Relaxed structures from a DFT study of randomly placed In atoms on Si sites in NiSi (Pnma); 3.1 per 100 lattice sites, or 6% of the Si sites

They can include metastable forms, forms that only their symmetry keeps from distorting, and reference structures, such as a clean host or a free molecule. Many lattices were held, and may come from another functional. Learned potentials proposed many of the starting structures, and made any amorphous part.

A periodic cell (6 In, 96 Ni and 90 Si atoms), relaxed in PBEsol with the lattice free:
192
Lattice="-0.0063 6.6094 -11.2588 -10.4301 -6.6117 -5.6365 -10.4212 6.6091 5.6235" pbc="T T T"
Ni -10.528 -0.855 -15.17
Si -12.081 0.836 -14.58
Si -13.951 2.499 -13.624
Si -8.827 2.519 -13.615
Ni -10.429 0.849 -13.022
Ni -15.619 4.112 -12.999
Ni -5.134 4.091 -13.048
Ni -10.418 4.172 -13.04
Ni -12.948 0.819 -12.356
Ni -7.772 4.108 -12.357
Ni -7.872 0.836 -12.256
Ni -13.024 4.146 -12.326
Si -6.143 2.44 -11.763
Si -11.418 2.506 -11.767
Si -11.371 -0.847 -11.74
Si -11.405 5.745 -11.686
Si -6.103 5.688 -11.686
Si -16.628 5.772 -11.695
Si -9.54 4.044 -10.859
Si -4.207 4.064 -10.874
Si -9.518 -2.491 -10.779
Si -14.617 0.79 -10.829
Si -9.517 0.863 -10.774
Si -14.698 4.097 -10.806
Ni -18.57 5.746 -10.472
Ni -7.797 2.539 -10.251
Ni -7.947 5.543 -10.275
Ni -13.067 -0.866 -10.216
Ni -7.897 -0.819 -10.211
Ni -13.087 2.478 -10.205
Ni -13.045 5.804 -10.191
Ni -2.611 5.764 -10.205
Ni -10.615 2.466 -9.591
Ni -15.457 5.809 -9.577
Ni -10.464 -4.125 -9.485
Ni -10.498 -0.829 -9.531
Ni -15.587 2.347 -9.545
Ni -5.236 2.506 -9.509
Ni -5.103 5.624 -9.541
Ni -10.491 5.737 -9.522
In -6.813 7.414 -9.068
In -17.27 4.159 -9.025
In -17.355 7.331 -9.008
Si -12.108 -2.499 -8.911
Si -12.138 0.799 -8.923
Si -6.846 0.826 -8.945
Si -12.129 4.133 -8.91
Si -1.665 4.098 -8.902
Si -6.814 4.161 -8.87
Si -12.039 7.396 -8.876
Si -13.975 -0.829 -8.002
Si -8.774 -0.804 -8.039
Si -13.974 2.487 -7.973
Si -3.55 2.48 -7.993
Si -8.788 5.713 -8.023
Si -13.918 5.788 -7.959
Si -3.487 5.761 -7.978
Si -13.937 9.049 -8.029
Si -8.812 9.074 -8.009
In -8.829 2.49 -7.869
Si -19.344 5.755 -7.924
Ni -10.405 -2.442 -7.403
Ni -10.496 0.668 -7.38
Ni -5.164 0.827 -7.392
Ni -15.58 0.851 -7.378
Ni -5.127 4.15 -7.353
Ni -10.509 4.262 -7.351
Ni -10.376 7.385 -7.391
Ni -10.403 10.732 -7.409
Ni -15.502 4.166 -7.282
Ni -15.506 7.383 -7.307
Ni -5.028 7.446 -7.336
Ni -13.004 -2.474 -6.71
Ni -7.793 -2.41 -6.728
Ni -13.02 0.813 -6.705
Ni -13 4.121 -6.674
Ni -2.558 4.095 -6.677
Ni -12.97 7.449 -6.674
Ni -7.844 7.374 -6.689
Ni -12.958 10.72 -6.75
Ni -7.796 10.662 -6.706
Ni -7.688 0.652 -6.642
Ni -18.276 4.114 -6.63
Ni -7.659 4.315 -6.601
Si -11.386 2.455 -6.182
Si -11.382 -4.099 -6.099
Si -6.12 -0.851 -6.073
Si -16.601 2.509 -6.098
Si -6.158 2.484 -6.123
Si -16.619 5.786 -6.079
Si -6.091 5.871 -6.066
Si -6.178 9.017 -6.088
Si -11.367 9.071 -6.116
Si -11.371 12.397 -6.125
Si -11.419 -0.855 -6.044
Si -11.416 5.809 -6.035
Si -9.533 -5.71 -5.165
Si -14.683 -2.426 -5.219
Si -9.53 -2.414 -5.214
Si -14.711 0.834 -5.173
Si -9.446 0.799 -5.208
Si -4.302 0.835 -5.182
Si -9.454 4.154 -5.188
Si -14.696 7.435 -5.152
Si -9.543 7.385 -5.199
Si -9.537 10.638 -5.202
Si -14.685 4.125 -5.126
Si -4.269 4.117 -5.15
Ni -13.065 -4.104 -4.573
Ni -7.963 -3.966 -4.644
Ni -7.85 -0.879 -4.551
Ni -13.107 -0.807 -4.565
Ni -13.075 2.448 -4.607
Ni -18.297 2.453 -4.572
Ni -7.82 2.489 -4.643
Ni -13.106 5.8 -4.562
Ni -7.839 5.858 -4.558
Ni -7.95 8.911 -4.635
Ni -13.059 9.063 -4.578
Ni -2.668 2.449 -4.547
Ni -10.54 2.455 -4.035
Ni -10.503 -4.065 -3.885
Ni -15.69 -0.828 -3.861
Ni -10.476 -0.807 -3.876
Ni -15.697 2.463 -3.885
Ni -5.274 2.466 -3.869
Ni -15.687 5.785 -3.875
Ni -10.487 5.787 -3.872
Ni -5.229 5.818 -3.872
Ni -10.496 9.035 -3.877
Ni -5.307 -0.687 -3.788
Si -12.07 4.118 -3.366
Si -6.837 -2.511 -3.271
Si -12.123 -2.442 -3.274
Si -12.101 0.829 -3.287
Si -6.893 0.823 -3.252
Si -17.327 4.134 -3.318
Si -6.844 4.191 -3.311
Si -12.113 7.42 -3.253
Si -17.317 0.833 -3.248
Si -1.64 0.91 -3.166
Si -6.859 7.462 -3.236
Si -8.74 -0.839 -2.369
Si -19.181 2.516 -2.358
Si -13.99 2.478 -2.394
Si -13.986 5.761 -2.36
Si -8.755 5.817 -2.4
Si -13.997 -0.818 -2.347
Si -3.553 -0.79 -2.323
Si -3.581 2.475 -2.336
Si -8.792 9.032 -2.343
In -8.824 2.492 -2.234
Ni -15.611 0.827 -1.758
Ni -15.639 4.11 -1.84
Ni -5.167 4.154 -1.765
Ni -10.464 0.663 -1.738
Ni -5.182 0.847 -1.686
Ni -10.456 4.311 -1.739
Ni -10.401 7.418 -1.745
Ni -10.411 10.669 -1.742
Ni -12.878 4.101 -1.227
Ni -12.996 0.841 -1.096
Ni -18.228 0.872 -1.07
Ni -13.014 7.45 -1.062
Ni -7.672 0.656 -0.962
Ni -2.579 0.855 -1.013
Ni -7.708 4.359 -1.015
Ni -7.772 7.407 -1.038
Si -16.623 2.487 -0.46
Si -11.32 2.464 -0.539
Si -6.187 2.531 -0.448
Si -11.414 5.842 -0.411
Si -6.104 5.837 -0.419
Si -11.378 9.053 -0.424
Si -9.451 0.772 0.444
Si -14.673 0.875 0.418
Si -9.516 4.232 0.423
Si -4.261 0.836 0.519
In -14.555 4.155 0.526
Si -9.482 7.437 0.47
Ni -7.965 2.648 0.947
Ni -12.926 2.34 1.061
Ni -7.851 5.806 1.11
Ni -12.992 5.99 1.148
Ni -10.447 2.479 1.693
Ni -5.155 2.63 1.724
Ni -15.662 2.413 1.799
Ni -10.457 5.828 1.797
Si -12.071 4.141 2.287
Si -6.887 4.116 2.373
Si -8.752 5.778 3.322
Ni -10.356 7.47 3.901

A periodic cell (6 In, 96 Ni and 90 Si atoms), relaxed in PBEsol with the lattice free:
192
Lattice="-0.0017 -0.0095 -11.1776 -10.3406 -10.039 -0.0098 -10.3399 10.0383 0.0066" pbc="T T T"
Si -9.492 -9.19 -10.685
Si -9.414 -5.883 -10.717
Si -14.568 -5.82 -10.7
Si -14.524 -2.527 -10.715
Si -9.403 -2.506 -10.709
Si -4.257 -2.518 -10.694
Si -4.271 0.82 -10.7
Si -9.377 0.853 -10.714
Si -14.589 4.168 -10.69
Si -9.417 4.18 -10.714
Si -9.423 7.481 -10.708
Si -14.503 0.811 -10.638
Ni -12.894 -4.177 -10.199
Ni -12.884 -0.841 -10.178
Ni -7.813 -7.502 -10.073
Ni -7.803 -4.202 -10.148
Ni -2.647 -0.855 -10.129
Ni -7.794 -0.842 -10.128
Ni -12.948 2.518 -10.124
Ni -7.79 2.529 -10.138
Ni -2.679 2.493 -10.131
Ni -13.006 5.834 -10.103
Ni -7.826 5.792 -10.114
Ni -18.29 -0.813 -10.048
Ni -15.663 -4.156 -9.517
Ni -10.363 -4.198 -9.47
Ni -15.638 -0.883 -9.468
Ni -5.23 2.509 -9.456
Ni -10.405 -7.533 -9.421
Ni -5.218 -4.186 -9.442
Ni -10.343 -0.803 -9.444
Ni -5.232 -0.843 -9.435
Ni -15.549 2.499 -9.404
Ni -10.36 2.507 -9.439
Ni -10.409 5.836 -9.413
Ni -10.426 9.162 -9.436
Si -11.99 -5.89 -8.901
Si -6.804 -5.848 -8.876
Si -17.267 -2.508 -8.904
Si -11.875 -2.503 -8.887
Si -6.832 -2.528 -8.87
Si -17.181 0.82 -8.858
Si -6.831 0.84 -8.868
Si -1.671 0.819 -8.874
Si -11.942 0.867 -8.854
Si -11.986 4.17 -8.851
Si -12.027 7.511 -8.858
Si -6.829 4.17 -8.846
Si -8.687 -7.514 -7.902
Si -8.703 -4.211 -7.93
Si -19.075 -0.849 -7.876
Si -8.665 -0.833 -7.917
Si -3.538 -0.835 -7.925
Si -13.842 2.488 -7.927
Si -8.667 2.511 -7.922
Si -3.533 2.501 -7.942
Si -13.869 5.84 -7.906
Si -8.701 5.816 -7.93
In -13.889 -4.161 -7.805
In -13.887 -0.855 -7.78
Ni -10.307 -9.227 -7.378
Ni -10.331 -5.9 -7.408
Ni -10.334 7.5 -7.353
Ni -15.711 -2.531 -7.31
Ni -10.223 -2.492 -7.328
Ni -5.136 -2.503 -7.347
Ni -5.15 0.842 -7.333
Ni -10.247 0.877 -7.323
Ni -15.556 0.964 -7.282
Ni -5.21 4.026 -7.298
Ni -15.439 4.173 -7.349
Ni -10.29 4.176 -7.338
Ni -7.617 -5.828 -6.735
Ni -7.707 -2.526 -6.662
Ni -2.583 0.837 -6.661
Ni -12.859 4.154 -6.658
Ni -12.91 7.522 -6.655
Ni -7.796 7.47 -6.678
Ni -12.798 -6.049 -6.589
Ni -18.063 0.839 -6.642
Ni -7.714 0.826 -6.638
Ni -12.778 1.007 -6.56
Ni -7.73 4.164 -6.632
Ni -12.6 -2.49 -6.452
Si -11.267 -7.641 -6.059
Si -11.264 -4.226 -6.106
Si -6.08 -4.18 -6.084
Si -16.46 -0.826 -6.083
Si -6.111 -0.843 -6.067
Si -0.993 -0.84 -6.123
Si -11.302 5.84 -6.081
Si -6.119 5.793 -6.074
Si -11.205 -0.754 -6.046
Si -11.196 2.55 -6.019
Si -6.139 2.457 -6.008
Si -16.435 2.57 -6.005
Si -14.556 -5.911 -5.152
Si -14.499 -2.574 -5.246
Si -14.534 4.229 -5.17
Si -9.488 7.51 -5.159
Si -9.395 -2.519 -5.127
Si -4.261 -2.517 -5.135
Si -19.718 0.777 -5.133
Si -9.38 0.833 -5.085
Si -4.26 0.827 -5.117
Si -14.557 0.867 -5.095
Si -9.4 4.202 -5.118
In -9.398 -5.809 -5.014
Ni -18.171 -1.033 -4.67
Ni -7.796 -7.541 -4.593
Ni -12.942 -4.232 -4.551
Ni -7.811 5.871 -4.571
Ni -7.687 -4.043 -4.494
Ni -7.781 -0.861 -4.523
Ni -2.681 -0.862 -4.547
Ni -12.928 -0.769 -4.538
Ni -2.652 2.448 -4.514
Ni -12.911 2.547 -4.523
Ni -7.808 2.505 -4.509
Ni -12.981 5.872 -4.545
Ni -10.524 9.202 -3.966
Ni -15.498 -4.213 -3.908
Ni -5.191 -4.201 -3.853
Ni -15.42 -1.024 -3.923
Ni -15.429 2.66 -3.873
Ni -10.435 5.852 -3.875
Ni -10.51 -7.73 -3.826
Ni -10.475 -4.004 -3.757
Ni -10.355 -0.852 -3.835
Ni -5.212 -0.844 -3.843
Ni -10.352 2.54 -3.83
Ni -5.224 2.501 -3.831
Si -11.981 -5.899 -3.293
Si -6.823 -5.865 -3.299
Si -17.106 -2.582 -3.266
Si -12.046 -2.45 -3.27
In -17.023 0.779 -3.3
Si -6.822 0.826 -3.257
Si -11.946 0.855 -3.264
Si -11.989 4.217 -3.254
Si -6.806 4.208 -3.291
Si -12.034 7.527 -3.258
Si -6.787 -2.475 -3.203
Si -1.749 0.767 -3.219
Si -8.775 -7.514 -2.423
Si -13.783 -4.23 -2.368
Si -13.74 2.586 -2.353
Si -8.732 5.816 -2.421
Si -8.692 -4.175 -2.325
Si -3.555 -0.853 -2.291
Si -13.854 -0.803 -2.301
Si -8.67 -0.831 -2.3
Si -8.667 2.543 -2.304
Si -3.527 2.51 -2.317
Si -13.87 5.832 -2.316
In -19.125 -0.85 -2.209
Ni -10.314 -5.865 -1.766
Ni -15.343 -2.671 -1.83
Ni -5.114 4.194 -1.76
Ni -10.444 -9.106 -1.675
Ni -10.29 -2.476 -1.732
Ni -5.117 -2.532 -1.713
Ni -5.139 0.85 -1.732
Ni -10.264 0.866 -1.743
Ni -15.211 1.07 -1.664
Ni -15.469 4.145 -1.726
Ni -10.3 4.201 -1.74
Ni -10.419 7.37 -1.702
Ni -12.881 -5.871 -1.06
Ni -7.735 -5.924 -1.081
Ni -12.845 -2.501 -1.078
Ni -7.696 0.859 -1.052
Ni -7.715 4.241 -1.071
Ni -7.698 -2.515 -1.034
Ni -2.589 0.833 -1.03
Ni -12.806 0.87 -1.05
Ni -12.875 4.205 -1.021
Ni -7.742 7.214 -1.032
Ni -12.92 7.497 -1.037
Ni -18.168 1.164 -0.936
In -16.538 -0.808 -0.639
Si -11.244 -4.176 -0.517
Si -6.119 -4.227 -0.485
Si -0.972 -0.87 -0.494
Si -11.229 -0.811 -0.489
Si -6.106 -0.834 -0.471
Si -11.25 2.529 -0.462
Si -6.101 2.549 -0.483
Si -6.058 5.831 -0.465
Si -11.312 -7.485 -0.424
Si -16.414 2.521 -0.389
Si -11.305 5.808 -0.397

A periodic cell (6 In, 96 Ni and 90 Si atoms), relaxed in PBEsol with the lattice free:
192
Lattice="5.2189 0.002 -11.2631 10.4479 6.57 5.6348 5.2223 -13.1409 0.004" pbc="T T T"
Si 6.147 -2.45 -10.798
Ni 7.787 -7.363 -10.195
Ni 7.732 -4.082 -10.187
Ni 7.799 -0.827 -10.208
Ni 10.35 -10.826 -9.454
Ni 10.392 -4.1 -9.481
Ni 5.175 -0.809 -9.494
Ni 10.306 -7.201 -9.436
Si 8.834 -9.037 -8.979
Si 13.945 -9.009 -8.969
Si 8.711 -5.685 -8.868
Si 8.765 -2.461 -8.897
Si 8.79 0.735 -8.851
Si 12.082 -10.722 -7.968
Si 6.911 -7.429 -7.978
Si 12.106 -7.319 -8.022
Si 6.841 -4.103 -8.001
Si 12.119 -4.069 -7.982
Si 6.89 -0.851 -7.994
Si 12.121 -0.837 -8.034
In 12.054 2.448 -7.849
Ni 10.521 -9.001 -7.433
Ni 15.575 -8.912 -7.398
Ni 10.477 -5.676 -7.384
Ni 15.745 -5.741 -7.376
Ni 5.248 -2.472 -7.397
Ni 10.481 -2.457 -7.394
Ni 5.273 0.765 -7.375
Ni 10.41 0.632 -7.336
Ni 8.007 -9.087 -6.813
Ni 13.062 -9.026 -6.748
Ni 7.862 -5.708 -6.707
Ni 13.103 -5.697 -6.688
Ni 7.848 -2.506 -6.694
Ni 13.109 -2.424 -6.688
Ni 7.867 0.779 -6.681
Ni 7.956 -12.125 -6.644
Ni 13.188 0.612 -6.611
Ni 13.206 4.27 -6.632
Si 9.491 -7.359 -6.172
Si 9.494 2.454 -6.164
Si 9.61 -10.653 -6.091
Si 14.671 -7.344 -6.115
Si 9.507 -4.085 -6.066
Si 14.738 -4.093 -6.085
Si 4.207 -0.842 -6.139
Si 14.703 2.454 -6.109
Si 14.79 5.781 -6.052
Si 9.477 -0.905 -6.034
Si 14.788 -0.883 -6.028
Si 11.417 -9.011 -5.195
Si 16.614 -5.777 -5.166
Si 6.159 -5.743 -5.21
Si 11.397 -5.724 -5.206
Si 6.153 -2.475 -5.183
Si 11.393 -2.46 -5.188
Si 16.652 -2.466 -5.17
Si 6.167 0.765 -5.183
Si 11.4 0.765 -5.19
Si 16.584 0.818 -5.153
Si 11.394 4.158 -5.238
In 6.253 -8.993 -5.045
Ni 13.017 -7.368 -4.635
Ni 18.283 -7.375 -4.597
Ni 7.896 -7.19 -4.561
Ni 7.791 -4.117 -4.576
Ni 13.02 -4.072 -4.59
Ni 18.242 -4.132 -4.599
Ni 7.814 -0.864 -4.602
Ni 2.543 -0.815 -4.598
Ni 7.8 2.436 -4.632
Ni 13.003 2.455 -4.617
Ni 7.922 -10.777 -4.535
Ni 13.023 -0.863 -4.536
Ni 10.346 -7.362 -4.016
Ni 15.497 -7.398 -3.976
Ni 5.06 -0.858 -3.986
Ni 10.43 -10.683 -3.915
Ni 5.171 -4.135 -3.882
Ni 10.425 -4.092 -3.877
Ni 15.634 -4.088 -3.899
Ni 15.649 -0.845 -3.858
Ni 10.424 2.46 -3.948
Ni 15.605 2.458 -3.886
Ni 5.077 -7.177 -3.804
Ni 10.404 -0.852 -3.849
Si 8.801 -9.002 -3.373
Si 14.016 -9.092 -3.322
Si 14.009 -5.699 -3.293
Si 3.523 -2.477 -3.283
Si 13.988 -2.468 -3.256
Si 8.821 0.834 -3.303
Si 13.999 0.809 -3.29
Si 14.016 4.078 -3.298
Si 19.212 -5.751 -3.241
Si 8.82 -5.681 -3.216
Si 8.806 -2.507 -3.25
Si 3.565 0.782 -3.246
Si 6.892 -10.676 -2.388
Si 6.847 -7.307 -2.387
Si 6.902 -4.089 -2.379
Si 12.138 -4.097 -2.382
Si 17.328 -4.076 -2.401
Si 1.647 -0.822 -2.388
Si 6.909 2.444 -2.432
Si 12.109 2.459 -2.426
Si 12.116 -0.824 -2.347
In 12.055 -7.426 -2.236
In 17.248 -7.388 -2.233
In 6.802 -0.822 -2.237
Ni 5.237 -9.016 -1.829
Ni 15.664 -2.454 -1.793
Ni 10.508 0.816 -1.759
Ni 15.705 0.79 -1.777
Ni 10.394 -9.228 -1.742
Ni 5.244 -5.645 -1.727
Ni 10.449 -5.587 -1.696
Ni 15.615 -5.566 -1.717
Ni 5.146 -2.636 -1.72
Ni 10.506 -2.488 -1.725
Ni 5.174 0.999 -1.71
Ni 10.409 3.942 -1.734
Ni 7.932 -8.956 -1.232
Ni 7.886 -5.704 -1.051
Ni 2.619 -2.437 -1.059
Ni 2.631 0.782 -1.068
Ni 13.082 0.864 -1.074
Ni 13.18 -9.263 -1.002
Ni 13.157 -5.587 -0.98
Ni 7.962 -2.618 -0.968
Ni 13.085 -2.466 -1.042
Ni 7.96 0.991 -1.002
Ni 13.162 3.911 -1.003
Si 9.537 -7.389 -0.516
Si 14.7 -7.397 -0.527
Si 4.255 -7.327 -0.474
Si 4.291 -0.823 -0.489
Si 9.485 -0.822 -0.467
Si 14.667 -0.786 -0.462
Si 9.364 -10.664 -0.4
Si 4.211 -4.125 -0.365
Si 14.701 -4.033 -0.361
Si 14.763 2.415 -0.427
Si 9.545 -4.094 -0.329
Si 9.597 2.404 -0.345
Si 6.15 -12.338 0.431
Si 11.41 -9.115 0.439
Si 6.157 -5.726 0.446
Si 16.628 -5.688 0.426
Si 6.18 -2.508 0.44
Si 11.396 4.093 0.448
Si 11.423 -5.735 0.474
Si 11.404 -2.45 0.476
Si 11.398 0.802 0.468
Si 6.181 0.871 0.453
In 6.241 -8.999 0.55
Ni 13.02 -7.437 1.015
Ni 7.792 -0.825 1.036
Ni 7.802 -10.862 1.149
Ni 7.911 -7.196 1.076
Ni 7.8 -4.146 1.111
Ni 13 -4.076 1.126
Ni 13.005 -0.791 1.084
Ni 7.866 2.444 1.083
Ni 13.002 2.444 1.09
Ni 10.427 -7.412 1.707
Ni 15.644 -7.351 1.711
Ni 5.2 -0.847 1.718
Ni 5.06 2.463 1.695
Ni 15.53 -4.25 1.849
Ni 10.453 -4.089 1.811
Ni 10.423 -0.839 1.767
Ni 10.419 2.446 1.803
Si 13.952 -5.812 2.372
Si 8.839 -5.699 2.428
Si 8.797 -2.467 2.367
Si 14.011 -2.429 2.358
Si 8.821 0.766 2.378
Si 13.929 0.875 2.439
Si 8.836 4.141 2.354
Si 12.1 -7.436 3.233
Si 12.161 -4.109 3.319
Si 12.114 -0.827 3.293
Si 12.103 2.473 3.301
Ni 15.715 -5.769 3.873
Ni 10.517 -2.48 3.885
Ni 10.499 0.795 3.905
Ni 10.508 4.115 3.885
Ni 13.09 -5.818 4.562
Ni 13.128 -2.443 4.588
Ni 13.057 0.832 4.61
Si 14.695 -4.141 5.132
